Calculated properties

r²SCAN predicts that VRuCoSi<sub>3</sub> (space group R3m, #160) has a mean density of states in a window of roughly ±0.4 eV centred on E<sub>F</sub> of 0.554 states/eV per atom.